Relaxed structures from a DFT study of an ordered monolayer of the alkyne C20H38 (R-C≡CH → RCC* + ½ H2, R = octadecyl) on bare Rh(111)

They can include metastable forms, forms that only their symmetry keeps from distorting, and reference structures, such as a clean host or a free molecule. Many lattices were held, and may come from another functional. Learned potentials proposed many of the starting structures, and made any amorphous part.

A slab (20 C, 37 H and 12 Rh atoms), relaxed in rev-vdW-DF2 with the first 6 atoms held:
69
Lattice="0 4.6394 0 -4.0178 -2.3197 0 0 0 54" pbc="T T F"
Rh -1.339 -0.773 1
Rh -2.679 1.546 1
Rh 0 1.546 1
Rh -2.679 -1.547 3.187
Rh -1.339 0.773 3.187
Rh 0 3.093 3.187
Rh -2.665 0.02 5.348
Rh -4.004 2.324 5.361
Rh -1.355 2.321 5.378
Rh -0.026 1.491 7.538
Rh -1.289 3.812 7.543
Rh -2.677 1.541 8.009
C -2.616 -0.281 8.884
C -3.129 -1.504 9.348
C -3.735 -1.802 10.694
H -0.667 1.087 10.76
H -4.01 1.772 10.753
H -2.635 -0.328 11.844
H -1.848 2.727 11.771
C -2.833 -1.417 11.874
C -3.472 -1.803 13.207
H -3.632 1.74 13.23
H -0.466 0.967 13.268
C -2.663 -1.384 14.434
H -2.502 -0.287 14.415
H -1.654 2.801 14.388
C -3.339 -1.776 15.748
H -0.337 0.985 15.78
H -3.49 1.765 15.769
C -2.565 -1.347 16.994
H -2.416 -0.249 16.975
H -1.548 2.851 16.969
C -3.259 -1.743 18.296
H -0.261 1.011 18.312
H -3.402 1.797 18.316
H -2.364 -0.206 19.531
H -1.486 2.9 19.54
C -2.506 -1.305 19.551
C -3.215 -1.702 20.845
H -0.218 1.049 20.849
H -3.354 1.838 20.865
C -2.476 -1.262 22.108
H -2.336 -0.163 22.089
H -1.455 2.945 22.108
C -3.194 -1.659 23.397
H -0.197 1.095 23.397
H -3.337 1.881 23.415
H -2.317 -0.123 24.647
C -2.459 -1.223 24.664
H -1.439 2.983 24.664
H -0.183 1.129 25.948
C -3.18 -1.622 25.951
H -3.32 1.918 25.967
C -2.449 -1.186 27.221
H -2.311 -0.086 27.206
H -1.428 3.023 27.224
C -3.175 -1.589 28.504
H -0.177 1.165 28.499
H -3.318 1.952 28.515
C -2.449 -1.16 29.778
H -2.309 -0.06 29.77
H -1.428 3.048 29.784
H -0.18 1.188 31.048
C -3.18 -1.568 31.057
H -3.326 1.974 31.057
C -2.45 -1.146 32.331
H -2.317 -0.051 32.369
H -1.446 3.039 32.383
H -3.002 -1.448 33.235

A slab (20 C, 37 H and 12 Rh atoms), relaxed in rev-vdW-DF2 with the first 6 atoms held:
69
Lattice="0 4.6394 0 -4.0178 -2.3197 0 0 0 54" pbc="T T F"
Rh -1.339 -0.773 1
Rh -2.679 1.546 1
Rh 0 1.546 1
Rh -2.679 -1.547 3.187
Rh -1.339 0.773 3.187
Rh 0 3.093 3.187
Rh -1.362 2.318 5.346
Rh -2.686 0.009 5.362
Rh -4.008 2.309 5.383
Rh -1.324 -0.701 7.534
Rh -3.968 -0.769 7.552
Rh -2.68 1.552 7.982
C -1.156 2.518 8.883
C -3.866 0.403 9.344
H -2.291 -0.27 10.608
C -3.278 0.216 10.712
H -3.061 1.228 11.108
H -0.289 0.746 11.4
C -0.127 1.789 11.73
H -1.127 2.261 11.773
H -2.508 -0.993 13.072
C -3.492 -0.485 13.112
H -3.266 0.573 13.354
H -0.471 0.164 14.088
C -0.301 1.246 14.254
H -1.305 1.715 14.26
H -2.647 -1.321 15.61
C -3.65 -0.85 15.612
H -3.467 0.236 15.74
H -0.575 -0.136 16.728
C -0.43 0.959 16.811
H -1.446 1.401 16.793
C -3.777 -1.028 18.145
H -2.765 -1.478 18.169
H -3.618 0.068 18.203
H -0.681 -0.265 19.34
H -1.567 1.265 19.337
C -0.546 0.835 19.373
H -2.877 -1.527 20.728
C -3.895 -1.091 20.69
H -3.75 0.008 20.71
H -0.802 -0.298 21.919
C -0.659 0.801 21.932
H -1.677 1.237 21.895
C -3.997 -1.11 23.239
H -2.976 -1.539 23.271
H -3.86 -0.01 23.251
H -0.882 -0.317 24.484
C -0.745 0.783 24.492
H -1.767 1.213 24.464
H -3.051 -1.551 25.816
H -3.93 -0.019 25.791
C -0.054 1.201 25.79
H -1.832 1.215 27.027
H -0.944 -0.312 27.06
C -0.809 0.788 27.053
H -3.991 0.003 28.329
C -0.11 1.223 28.341
H -3.106 -1.525 28.365
H -0.988 -0.28 29.63
C -0.857 0.82 29.613
H -1.881 1.244 29.589
H -3.145 -1.466 30.909
C -0.153 1.268 30.895
H -0.031 2.368 30.875
H -1.001 -0.242 32.225
C -0.896 0.855 32.165
H -1.912 1.285 32.19
H -0.367 1.191 33.072

A slab (20 C, 37 H and 12 Rh atoms), relaxed in rev-vdW-DF2 with the first 6 atoms held:
69
Lattice="0 4.6394 0 -4.0178 -2.3197 0 0 0 54" pbc="T T F"
Rh -1.339 -0.773 1
Rh -2.679 1.546 1
Rh 0 1.546 1
Rh -2.679 -1.547 3.187
Rh -1.339 0.773 3.187
Rh 0 3.093 3.187
Rh -2.664 0.004 5.331
Rh -4.009 2.324 5.388
Rh -1.327 2.316 5.383
Rh -0.033 1.522 7.606
Rh -2.686 1.557 7.598
Rh -1.332 3.847 7.595
C -2.61 0.049 8.913
C -3.575 -0.605 9.56
H -0.228 0.189 10.835
C -0.124 1.294 10.849
H -1.168 1.667 10.901
H -2.321 -0.991 12.027
C -3.345 -0.572 12.079
H -3.227 0.528 12.054
H -0.143 0.224 13.383
C -0.004 1.324 13.381
H -1.025 1.754 13.416
H -2.24 -1.021 14.613
C -3.257 -0.581 14.638
H -3.109 0.518 14.634
C -3.96 -0.994 15.931
H -0.098 0.228 15.93
H -0.957 1.772 15.954
H -2.191 -1.044 17.179
C -3.203 -0.591 17.196
H -3.041 0.506 17.195
C -3.919 -0.998 18.484
H -0.058 0.224 18.486
H -0.915 1.769 18.496
H -2.158 -1.031 19.748
C -3.175 -0.589 19.756
H -3.025 0.509 19.757
C -3.899 -1.004 21.037
H -0.029 0.217 21.035
H -0.899 1.754 21.039
H -2.151 -1.033 22.316
C -3.169 -0.594 22.316
H -3.021 0.505 22.318
C -3.901 -1.01 23.592
H -0.029 0.211 23.59
H -0.901 1.747 23.591
H -2.157 -1.041 24.876
C -3.174 -0.598 24.872
H -3.022 0.5 24.873
C -3.909 -1.008 26.149
H -0.049 0.215 26.147
H -0.905 1.76 26.148
H -2.165 -1.052 27.432
C -3.178 -0.603 27.429
H -3.02 0.494 27.43
C -3.917 -1.008 28.705
H -0.054 0.214 28.707
H -0.915 1.757 28.697
H -2.181 -1.041 29.999
C -3.195 -0.595 29.987
H -3.04 0.503 29.984
H -0.937 1.767 31.241
C -3.942 -0.997 31.259
H -0.079 0.226 31.259
C -3.219 -0.58 32.54
H -2.219 -1.043 32.601
H -3.078 0.514 32.578
H -3.781 -0.877 33.438

A slab (40 C, 74 H and 28 Rh atoms), relaxed in rev-vdW-DF2 with the first 14 atoms held:
142
Lattice="-6.6964 -6.9591 0 4.0178 -2.3197 0 0 0 54" pbc="T T F"
Rh -2.678 -7.732 1
Rh -4.018 -5.413 1
Rh -1.339 -5.413 1
Rh -2.679 -3.093 1
Rh 0 -3.093 1
Rh 2.679 -3.093 1
Rh 1.339 -0.773 1
Rh -5.357 -6.186 3.187
Rh -2.678 -6.186 3.187
Rh 0 -6.186 3.187
Rh -1.339 -3.866 3.187
Rh 1.339 -3.866 3.187
Rh 0 -1.546 3.187
Rh 2.679 -1.546 3.187
Rh -1.335 -6.958 5.33
Rh -1.332 -2.334 5.348
Rh 0.011 -0.018 5.348
Rh -4.009 -6.974 5.366
Rh -2.684 -4.646 5.387
Rh -0.005 -4.631 5.4
Rh 1.328 -2.332 5.365
Rh 2.685 -3.049 7.549
Rh 1.36 -0.801 7.517
Rh -2.706 -7.781 7.625
Rh -4.041 -5.434 7.617
Rh -1.38 -5.379 7.603
Rh -2.722 -3.108 7.563
Rh 0.026 -3.106 7.995
C -1.401 -6.773 8.922
C -1.48 -2.137 8.915
C -5.359 -5.756 9.283
C 1.219 -4.302 9.356
H -5.026 -7.668 10.144
C -5.25 -6.637 10.478
H -0.515 -4.662 10.517
C 0.57 -4.565 10.678
H -2.897 -4.342 10.77
H 3.343 -2.302 10.779
H -4.364 -6.305 11.056
H 0.707 -3.659 11.304
C -2.468 -8.999 11.388
C -2.945 -3.472 11.453
H -2.656 -7.997 11.821
H -1.917 -3.296 11.82
H 0.586 -1.741 12.004
H -0.882 -6.298 12.198
C 0.422 -0.759 12.49
C 0.121 -6.075 12.615
H -5.336 -7.493 13.032
H -3.341 -5.823 12.986
H 2.348 -3.402 12.969
H -0.008 -5.148 13.21
C -0.717 -0.894 13.5
C -3.482 -4.883 13.557
H -0.343 -2.974 13.946
H -2.498 -4.654 14.008
H 3.165 -2.257 14.042
H -1.488 -7.619 14.196
C -0.455 -2.021 14.502
C -4.519 -5.103 14.66
H 0.521 -1.849 14.997
H -4.066 -7.182 15.067
H 1.503 -4.691 15.084
H -0.624 -6.48 15.231
C -4.187 -6.235 15.631
C -1.536 -2.19 15.57
H -1.117 -4.274 15.979
H -3.206 -6.041 16.108
H 2.369 -3.563 16.134
H -6.236 -6.597 16.226
C -1.231 -3.328 16.546
C -5.255 -6.421 16.709
H -0.248 -3.146 17.023
H 1.846 -1.548 17.112
H -3.277 -3.696 17.158
H -1.349 -7.795 17.277
C -2.292 -3.517 17.631
C -4.957 -7.561 17.681
H -1.87 -5.604 18.023
H -3.975 -7.388 18.163
H -2.4 -2.575 18.204
H -0.316 -0.941 18.273
C -1.976 -4.661 18.596
C 0.667 -0.778 18.756
H -0.989 -4.483 19.067
H 1.051 -2.871 19.144
H -4.021 -5.019 19.215
H -6.129 -6.794 19.331
C -3.033 -4.849 19.686
C 0.958 -1.928 19.719
H -2.625 -6.939 20.071
H 1.945 -1.768 20.196
H -3.133 -3.908 20.263
H -1.096 -2.255 20.326
C -2.723 -5.997 20.646
C -0.107 -2.102 20.801
H -1.735 -5.828 21.116
H 0.267 -4.199 21.18
H -4.769 -6.343 21.267
H -0.195 -1.161 21.381
C -3.78 -6.179 21.737
C 0.181 -3.258 21.759
H -3.389 -8.273 22.118
H 1.171 -3.105 22.232
H -3.873 -5.238 22.314
H -1.872 -3.572 22.371
C -3.475 -7.331 22.695
C -0.881 -3.426 22.844
H -2.483 -7.17 23.16
H -0.535 -5.529 23.224
H 1.174 -0.696 23.329
H -0.96 -2.485 23.425
C -4.527 -7.506 23.792
C -0.599 -4.584 23.801
H 2.523 -2.649 24.156
H 0.397 -4.445 24.263
H -4.604 -6.566 24.375
H -2.65 -4.867 24.435
C 2.467 -1.708 24.74
C -1.654 -4.732 24.898
H -3.225 -8.53 25.185
H -1.329 -6.834 25.296
H 0.424 -1.966 25.411
H -1.714 -3.785 25.47
C -1.381 -5.883 25.865
C 1.433 -1.868 25.856
H 1.718 -3.986 26.155
H -0.382 -5.752 26.325
H -3.431 -6.135 26.5
H 1.408 -0.942 26.465
C 1.702 -3.065 26.768
C -2.435 -6.011 26.965
H 2.713 -2.972 27.204
H -2.138 -8.132 27.384
H -2.482 -5.062 27.532
H -0.348 -3.316 27.479
C -2.167 -7.17 27.924
C 0.671 -3.212 27.887
H -1.196 -7.048 28.433
H 0.875 -4.094 28.515
H 0.674 -2.326 28.545
H -2.946 -7.246 28.699

A slab (40 C, 74 H and 28 Rh atoms), relaxed in rev-vdW-DF2 with the first 14 atoms held:
142
Lattice="-6.6964 -6.9591 0 4.0178 -2.3197 0 0 0 54" pbc="T T F"
Rh -2.678 -7.732 1
Rh -4.018 -5.413 1
Rh -1.339 -5.413 1
Rh -2.679 -3.093 1
Rh 0 -3.093 1
Rh 2.679 -3.093 1
Rh 1.339 -0.773 1
Rh -5.357 -6.186 3.187
Rh -2.678 -6.186 3.187
Rh 0 -6.186 3.187
Rh -1.339 -3.866 3.187
Rh 1.339 -3.866 3.187
Rh 0 -1.546 3.187
Rh 2.679 -1.546 3.187
Rh -4.007 -6.964 5.345
Rh -1.338 -6.944 5.353
Rh -2.658 -4.632 5.35
Rh -0.005 -4.647 5.394
Rh -1.328 -2.316 5.371
Rh 1.357 -2.33 5.354
Rh -0.007 -0.01 5.361
Rh -2.71 -7.718 7.51
Rh -5.358 -7.647 7.549
Rh -4.096 -5.426 7.537
Rh -0.042 -3.089 7.573
Rh -2.694 -3.026 7.567
Rh -1.367 -5.41 7.983
Rh 2.701 -3.084 8.014
C -2.918 -4.45 8.906
C 1.183 -2.106 8.908
C -0.24 -6.655 9.321
C -0.128 -1.941 9.369
H -2.036 -7.156 10.316
C -0.977 -6.985 10.582
H -1.791 -2.477 10.572
C -0.729 -2.217 10.714
H -4.414 -6.75 10.753
H 0.108 -4.201 10.89
H -0.98 -6.079 11.219
H -0.726 -1.267 11.286
C -4.494 -5.858 11.403
C -0.04 -3.316 11.535
H -3.482 -5.653 11.8
H 0.966 -2.981 11.849
H -2.45 -8.682 12.1
H -1.877 -4.045 12.379
C -5.482 -6.115 12.542
C -0.897 -3.679 12.748
H 1.792 -1.199 12.989
H -1.623 -7.492 13.103
H -0.036 -5.638 13.144
H -1.125 -2.76 13.324
C -5.087 -7.209 13.529
C -0.313 -4.723 13.703
H -4.126 -6.947 14.015
H 0.629 -4.346 14.146
H -0.416 -0.74 14.097
H -2.25 -5.427 14.34
C 0.533 -0.457 14.595
C -1.308 -5.077 14.81
H -2.351 -8.77 15.096
H 1.123 -2.465 15.153
H -0.571 -7.065 15.278
H -1.579 -4.154 15.359
C 0.881 -1.505 15.649
C -0.837 -6.132 15.812
H -1.164 -2.025 16.122
H 1.804 -1.201 16.181
H 0.094 -5.793 16.307
H -2.834 -6.751 16.36
C -0.243 -1.724 16.661
C -1.903 -6.427 16.869
H 0.34 -3.729 17.231
H -0.488 -0.763 17.153
H -5.275 -6.111 17.391
H -2.165 -5.487 17.391
C 0.086 -2.77 17.723
C -1.509 -7.482 17.903
H -1.965 -3.297 18.172
H 1 -2.464 18.27
H -3.539 -8.038 18.406
H -4.6 -4.847 18.423
C -1.049 -2.996 18.721
C -2.612 -7.732 18.933
H -1.301 -2.038 19.217
H -0.479 -5.007 19.284
H -2.861 -6.78 19.441
H 0.663 -0.464 19.481
C -0.728 -4.049 19.78
C -2.264 -8.787 19.984
H -2.78 -4.57 20.23
H 0.189 -3.749 20.328
H -5.361 -6.164 20.522
H 2.387 -2.358 20.452
C -1.863 -4.272 20.778
C 3.307 -2.06 20.993
H -1.29 -6.283 21.344
H -2.112 -3.314 21.275
H -3.636 -8.062 21.493
H -0.138 -1.753 21.553
C -1.543 -5.325 21.839
C -0.385 -0.795 22.051
H -3.593 -5.856 22.282
H -0.628 -5.023 22.388
H 1.581 -3.636 22.503
H 0.533 -0.497 22.598
C -2.681 -5.548 22.833
C 2.498 -3.338 23.05
H -2.938 -4.587 23.32
H -2.105 -7.552 23.421
H 2.25 -2.378 23.545
H -0.951 -3.028 23.622
C -2.363 -6.589 23.904
C -1.201 -2.068 24.114
H -4.415 -7.119 24.34
H -1.452 -6.28 24.456
H 0.768 -4.92 24.566
H -0.286 -1.767 24.662
C -3.507 -6.805 24.894
C 1.68 -4.605 25.112
H -3.769 -5.839 25.369
H -2.92 -8.798 25.505
H 1.421 -3.64 25.589
H -1.763 -4.283 25.721
C -3.195 -7.835 25.978
C -2.015 -3.314 26.194
H 1.454 -1.434 26.382
H -2.298 -7.513 26.543
H -0.042 -6.159 26.656
H -1.1 -3.001 26.736
C -4.353 -8.061 26.951
C -3.15 -3.517 27.198
H -4.636 -7.096 27.411
H 2.942 -3.095 27.612
H 0.614 -4.865 27.66
H -2.567 -5.516 27.853
C 2.666 -2.119 28.045
C -2.812 -4.533 28.288
H -3.181 -8.739 28.662
H 1.807 -2.279 28.717
H -1.938 -4.205 28.875
H -3.651 -4.674 28.987

A slab (40 C, 74 H and 28 Rh atoms), relaxed in rev-vdW-DF2 with the first 14 atoms held:
142
Lattice="-6.6964 -6.9591 0 4.0178 -2.3197 0 0 0 54" pbc="T T F"
Rh -2.678 -7.732 1
Rh -4.018 -5.413 1
Rh -1.339 -5.413 1
Rh -2.679 -3.093 1
Rh 0 -3.093 1
Rh 2.679 -3.093 1
Rh 1.339 -0.773 1
Rh -5.357 -6.186 3.187
Rh -2.678 -6.186 3.187
Rh 0 -6.186 3.187
Rh -1.339 -3.866 3.187
Rh 1.339 -3.866 3.187
Rh 0 -1.546 3.187
Rh 2.679 -1.546 3.187
Rh -4.007 -6.969 5.341
Rh -1.335 -6.951 5.354
Rh -2.656 -4.637 5.367
Rh 0 -4.644 5.385
Rh -1.324 -2.308 5.356
Rh 1.352 -2.334 5.358
Rh -0.008 -0.01 5.359
Rh -2.696 -7.726 7.513
Rh -5.368 -7.636 7.542
Rh -4.028 -5.455 7.547
Rh -0.12 -3.094 7.566
Rh -2.766 -3.046 7.571
Rh 2.659 -3.084 7.959
Rh -1.431 -5.396 8.062
C 1.144 -2.115 8.867
C 0.189 -6.26 8.961
C -0.169 -1.932 9.326
C -3.086 -5.058 9.383
H -2.804 -6.899 10.394
H -1.841 -2.396 10.549
C -3.122 -5.871 10.641
H -5.256 -6.25 10.676
C -0.772 -2.158 10.678
H -0.043 -4.178 10.925
H -0.743 -1.191 11.222
H -2.344 -5.473 11.324
C -4.466 -5.922 11.379
C -0.097 -3.246 11.521
H -0.725 -7.228 11.725
H 0.944 -2.951 11.752
H -4.198 -7.909 12.172
H -1.927 -3.752 12.536
C -4.373 -6.886 12.563
C -0.884 -3.492 12.805
H 0.204 -0.222 12.944
H -0.155 -5.511 13.109
H -3.47 -6.638 13.157
H -0.957 -2.55 13.382
C -5.578 -6.91 13.505
C -0.32 -4.591 13.706
H -1.74 -8.213 13.906
H 0.677 -4.294 14.085
H 1.516 -1.942 14.24
H -2.229 -5.24 14.467
C 1.329 -0.933 14.658
C -1.254 -4.906 14.873
H -0.754 -1.298 15.147
H -4.437 -7.617 15.195
H -0.457 -6.88 15.292
H -1.469 -3.974 15.431
C 0.183 -1.018 15.667
C -0.735 -5.964 15.848
H -0.005 -0.019 16.107
H 0.198 -5.605 16.327
H 0.721 -3.006 16.32
H -2.688 -6.681 16.424
C 0.472 -2.028 16.778
C -1.768 -6.31 16.92
H -1.581 -2.545 17.238
H 1.385 -1.715 17.324
H -5.001 -5.947 17.43
H -2.071 -5.384 17.447
C -0.668 -2.224 17.778
C -1.306 -7.342 17.948
H -0.923 -1.256 18.251
H -3.293 -8.047 18.421
H -0.028 -4.203 18.376
H -4.427 -4.644 18.478
C -0.329 -3.252 18.859
C -2.399 -7.677 18.963
H -2.357 -3.88 19.282
H 0.562 -2.907 19.421
H -5.679 -7.319 19.517
H -2.722 -6.746 19.47
C -1.468 -3.527 19.841
C -6.009 -6.387 20.016
H -1.776 -2.582 20.328
H -0.775 -5.495 20.418
H 2.697 -2.432 20.439
H -5.127 -6.016 20.574
C -1.1 -4.557 20.91
C -3.117 -9.022 21.001
H -3.113 -5.237 21.322
H -3.447 -8.085 21.491
H -0.218 -4.196 21.476
H 0.274 -1.705 21.585
C -2.234 -4.866 21.887
C -0.061 -0.767 22.07
H -2.565 -3.931 22.377
H -1.504 -6.823 22.457
H 1.942 -3.767 22.471
H -5.882 -7.355 22.64
C -1.848 -5.893 22.951
C 2.816 -3.392 23.041
H -3.849 -6.612 23.359
H -0.975 -5.515 23.521
H 2.48 -2.451 23.519
H -0.482 -3.024 23.648
C -2.978 -6.225 23.926
C -0.831 -2.086 24.122
H -3.328 -5.296 24.416
H -2.223 -8.171 24.5
H 1.183 -5.126 24.503
H 0.033 -1.702 24.701
C -2.576 -7.243 24.992
C -1.981 -2.397 25.08
H -4.565 -7.984 25.414
H 1.669 -3.775 25.532
H -1.705 -6.852 25.556
H -1.207 -4.31 25.736
C -3.696 -7.585 25.974
C -1.605 -3.38 26.189
H -4.054 -6.659 26.464
H -3.593 -4.153 26.515
H 3.765 -2.564 26.548
H -0.774 -2.956 26.787
C -3.277 -8.596 27.042
C -2.769 -3.725 27.117
H 1.417 -2.368 27.512
H -2.401 -8.201 27.591
H 0.848 -5.115 27.561
H -1.981 -5.641 27.811
C 2.302 -1.965 28.032
C -2.385 -4.703 28.228
H -4.715 -8.024 28.582
H 2.624 -2.715 28.773
H -3.251 -4.961 28.859
H -1.61 -4.271 28.883

A slab (20 C, 37 H and 16 Rh atoms), relaxed in rev-vdW-DF2 with the first 8 atoms held:
73
Lattice="2.6785 4.6394 0 -5.3571 0 0 0 0 54" pbc="T T F"
Rh -2.679 1.546 1
Rh 0 1.546 1
Rh -1.339 3.866 1
Rh 1.339 3.866 1
Rh -4.018 0.773 3.187
Rh -1.339 0.773 3.187
Rh -2.679 3.093 3.187
Rh 0 3.093 3.187
Rh -4.018 2.313 5.339
Rh -1.339 2.3 5.393
Rh -2.675 4.623 5.368
Rh -0.005 4.626 5.369
Rh -1.344 3.842 7.52
Rh -2.662 1.505 7.647
Rh -0.022 1.503 7.643
Rh 1.336 3.879 7.61
C 1.306 2.501 8.932
C -3.984 1.199 9.304
H -0.93 3.988 10.284
C -3.968 0.364 10.537
H 1.953 4.584 10.457
C 0.016 0.25 11.218
H -3.224 0.798 11.235
H -0.3 1.242 11.592
H -2.223 2.914 11.957
H 0.667 3.233 12.177
C -2.633 3.866 12.353
C 1.353 3.591 12.969
H -1.929 4.195 13.141
H 0.917 4.537 13.347
H -3.502 1.626 13.72
H -0.642 1.887 13.944
C 1.408 2.566 14.103
C 0.048 2.257 14.727
H -3.258 2.928 14.889
H -0.403 3.195 15.108
H -4.774 0.302 15.483
H -1.92 0.537 15.706
C 0.124 1.236 15.863
C -1.232 0.911 16.489
H 0.811 1.61 16.647
H -1.69 1.844 16.873
H 1.993 3.595 17.238
H -0.51 3.824 17.47
C 1.532 4.527 17.622
C 0.179 4.198 18.252
H -0.458 0.262 18.404
H -2.959 0.49 18.637
H 0.727 2.242 19.001
H -1.774 2.469 19.236
C 0.268 3.174 19.384
C -1.085 2.848 20.015
H 0.957 3.549 20.165
H -1.546 3.782 20.394
H -0.533 0.899 20.776
H -3.034 1.114 21.01
C -0.996 1.833 21.154
C -2.348 1.504 21.786
H -0.308 2.214 21.933
H -2.815 2.439 22.157
H 0.892 4.205 22.563
H -1.607 4.409 22.806
C -2.251 0.5 22.935
C -3.599 0.172 23.576
H -1.563 0.892 23.708
H -4.069 1.106 23.939
H -0.352 2.883 24.37
H -2.872 3.089 24.63
C -0.817 3.819 24.734
C -2.17 3.505 25.372
H -0.128 4.222 25.499
H -2.632 4.418 25.785
H -2.077 2.776 26.192

A slab (20 C, 37 H and 16 Rh atoms), relaxed in rev-vdW-DF2 with the first 8 atoms held:
73
Lattice="-2.6785 -4.6394 0 4.0178 -2.3197 0 0 0 54" pbc="T T F"
Rh 1.339 -5.413 1
Rh 0 -3.093 1
Rh 2.679 -3.093 1
Rh 1.339 -0.773 1
Rh -1.339 -3.866 3.187
Rh 1.339 -3.866 3.187
Rh 0 -1.547 3.187
Rh 2.679 -1.547 3.187
Rh 0.01 -4.648 5.355
Rh -1.335 -2.315 5.368
Rh 1.352 -2.337 5.353
Rh 4.011 -2.326 5.366
Rh 1.32 -5.394 7.527
Rh -1.358 -5.349 7.55
Rh -0.062 -3.131 7.565
Rh 2.683 -3.095 7.994
C 1.078 -2.248 8.907
C 0.302 -1.159 9.339
H 1.144 -6.37 10.425
H -0.311 -4.464 10.486
C 0.281 -0.385 10.623
C -1.025 -4.787 11.268
H -0.386 -0.913 11.335
H -0.636 -5.73 11.692
H -1.508 -2.783 11.886
C -1.118 -3.711 12.349
H 0.959 -3.107 12.299
H -1.872 -4.008 13.105
C 0.203 -3.405 13.053
H 0.595 -4.325 13.528
H -0.333 -1.389 13.622
C 0.057 -2.306 14.106
H 2.123 -1.656 14.128
H -0.718 -2.607 14.839
C 1.346 -1.969 14.854
H 1.741 -2.879 15.345
H -1.932 -4.604 15.4
H 0.523 -4.817 15.944
C 1.15 -0.868 15.896
H 0.371 -1.186 16.618
C -0.258 -5.137 16.661
H 0.147 -6.037 17.165
H -0.889 -3.135 17.185
C -0.484 -4.033 17.693
H 1.563 -3.33 17.761
H -1.271 -4.353 18.405
C 0.774 -3.65 18.471
H 1.177 -4.545 18.984
H 0.128 -1.648 18.982
C 0.532 -2.543 19.496
H 2.574 -1.827 19.586
H -0.26 -2.865 20.201
C 1.78 -2.15 20.288
H -1.565 -4.792 20.784
H 2.183 -3.042 20.807
C 1.518 -1.042 21.307
H 0.875 -4.95 21.42
H 0.72 -1.368 22.003
C 0.074 -5.277 22.112
H 0.478 -6.163 22.639
H -0.612 -3.282 22.592
C -0.207 -4.166 23.123
H 1.823 -3.424 23.254
H -1.01 -4.494 23.812
C 1.016 -3.752 23.94
H 0.324 -1.759 24.405
H 1.418 -4.633 24.476
C 0.723 -2.638 24.945
H 2.772 -1.904 25.106
H -0.086 -2.967 25.624
C 1.948 -2.23 25.763
H 2.321 -3.074 26.366
H 1.721 -1.4 26.452

A slab (20 C, 37 H and 16 Rh atoms), relaxed in rev-vdW-DF2 with the first 8 atoms held:
73
Lattice="-2.6785 -4.6394 0 4.0178 -2.3197 0 0 0 54" pbc="T T F"
Rh 1.339 -5.413 1
Rh 0 -3.093 1
Rh 2.679 -3.093 1
Rh 1.339 -0.773 1
Rh -1.339 -3.866 3.187
Rh 1.339 -3.866 3.187
Rh 0 -1.547 3.187
Rh 2.679 -1.547 3.187
Rh 0 -0.008 5.329
Rh -0.003 -4.648 5.377
Rh -1.337 -2.336 5.376
Rh 1.338 -2.341 5.372
Rh 1.317 -5.388 7.613
Rh 2.649 -3.154 7.634
Rh 0.019 -3.121 7.555
Rh 1.351 -0.794 7.577
C 1.318 -6.835 8.868
C 0.065 -1.19 9.244
H 0.668 -2.906 10.391
H -0.408 -5.559 10.605
C 0.338 -1.864 10.555
H -0.6 -1.916 11.144
C 1.417 -1.055 11.296
H -1.659 -4.679 11.488
H 2.358 -2.666 12.406
H 1.113 -5.216 12.461
C 1.932 -1.662 12.599
C 0.322 -5.396 13.218
H 1.101 -1.814 13.317
H -0.123 -4.402 13.423
H -2.593 -4.599 14.297
H -1.221 -2.474 14.263
C 0.97 -5.928 14.495
C 2.034 -4.977 15.047
H 1.572 -3.99 15.248
H 0.192 -6.103 15.265
H -0.827 -4.146 16.113
H 0.522 -2.009 16.054
C -1.293 -3.161 16.313
C -0.233 -2.194 16.844
H 3.317 -3.531 17.046
H 1.966 -5.664 17.1
H 2.28 -1.532 17.841
H 0.939 -3.674 17.907
C 0.47 -2.691 18.107
C 1.527 -1.72 18.633
H 1.057 -0.737 18.836
H -0.284 -2.876 18.899
H 1.367 -5.696 19.629
H 2.705 -3.196 19.693
C 2.235 -2.213 19.895
C 0.613 -5.881 20.42
H 0.143 -4.898 20.62
H 1.482 -2.4 20.687
H -0.889 -2.896 21.433
H 0.449 -0.396 21.486
C 1.316 -6.373 21.685
C -1.651 -3.08 22.217
H 1.895 -4.417 22.411
H 3.238 -1.922 22.473
H -0.489 -4.555 23.295
H 0.866 -2.429 23.256
C -0.96 -3.571 23.489
C 0.091 -2.602 24.03
H -0.377 -1.615 24.21
H -1.723 -3.755 24.27
H 1.23 -4.072 25.134
H 2.597 -1.924 25.105
C 0.761 -3.087 25.316
C 1.806 -2.108 25.852
H -0.015 -3.259 26.086
H 1.35 -1.133 26.092
H 2.29 -2.488 26.766
